r2SCAN+rVV10 predicts that NaRbB2Br8 in #148 has an average volume per atom of 28.1 Å^3/atom.

DFT (r2SCAN) gives Sr3In2Sn9 in Immm an average volume per atom of 30.3 Å^3/atom.

r2SCAN+U gives Mn2NiLi5O8 in #12 an average volume per atom of 8.2 Å^3/atom.

DFT (r2SCAN) gives NiCo in #164 an average volume per atom of 10.6 Å^3/atom.

DFT (r2SCAN) predicts that AlGa3Cu4Y2 in #115 has an average volume per atom of 16.8 Å^3/atom.

r2SCAN+rVV10 gives Rb3I2Cl in #164 an average volume per atom of 43.6 Å^3/atom.

DFT (r2SCAN) predicts that BiPd6Ti in #123 has an average volume per atom of 16.0 Å^3/atom.

DFT (r2SCAN) gives SnGa4Zn in #191 an average volume per atom of 19.7 Å^3/atom.

DFT (r2SCAN) predicts that Ti3Y4GeO14 in #166 has an average volume per atom of 11.5 Å^3/atom.

r2SCAN+rVV10 predicts that CrGeOS in #38 has an average volume per atom of 14.9 Å^3/atom.

DFT (r2SCAN) gives Al2Ni6Tb3 in #229 an average volume per atom of 15.9 Å^3/atom.

DFT (r2SCAN) gives Sn2Zr5C3 in #166 an average volume per atom of 17.1 Å^3/atom.

DFT (r2SCAN) predicts that Sr2Ir2Si in C2/c has an average volume per atom of 22.3 Å^3/atom.

DFT (r2SCAN) gives Rh4SmB4 in #137 an average volume per atom of 11.8 Å^3/atom.

DFT (r2SCAN) predicts that K2AgP4O12 in Cc has an average volume per atom of 14.4 Å^3/atom.

DFT (r2SCAN) predicts that LaZrIn6 in P4/mmm has an average volume per atom of 24.6 Å^3/atom.

DFT (r2SCAN) gives SrYB2O6 in #15 an average volume per atom of 12.6 Å^3/atom.

r2SCAN+U predicts that SnCuTeO6 in #15 has an average volume per atom of 11.8 Å^3/atom.

DFT (r2SCAN) predicts that Y5Rh2Pt2 in Cmce has an average volume per atom of 22.8 Å^3/atom.

DFT (r2SCAN) predicts that Fe15Mn2Sc2 in #166 has an average volume per atom of 13.4 Å^3/atom.

DFT (r2SCAN) gives AlIrTa in #107 an average volume per atom of 15.2 Å^3/atom.

r2SCAN+rVV10 predicts that Ca2ZnBi2 in P21/c has an average volume per atom of 29.3 Å^3/atom.

r2SCAN+rVV10 gives TlLiPo in #129 an average volume per atom of 29.7 Å^3/atom.

r2SCAN+rVV10 gives TlCr2Se4 in P2/m an average volume per atom of 24.8 Å^3/atom.

r2SCAN+rVV10 predicts that PaLiNaCl6 in #163 has an average volume per atom of 25.6 Å^3/atom.

DFT (r2SCAN) predicts that SrP5 in #62 has an average volume per atom of 21.6 Å^3/atom.

DFT (r2SCAN) gives Ag6InGa5 in C2/m an average volume per atom of 17.7 Å^3/atom.

r2SCAN+rVV10 predicts that BiY6Sb2As3 in #12 has an average volume per atom of 27.1 Å^3/atom.

r2SCAN+rVV10 predicts that Sr2GeAs2 in #14 has an average volume per atom of 27.4 Å^3/atom.

r2SCAN+rVV10 predicts that SrAlAs in Pnma has an average volume per atom of 25.9 Å^3/atom.

DFT (r2SCAN) gives HfZr3Si4 in Pm an average volume per atom of 17.5 Å^3/atom.

DFT (r2SCAN) predicts that KNa4H5 in C2/m has an average volume per atom of 15.6 Å^3/atom.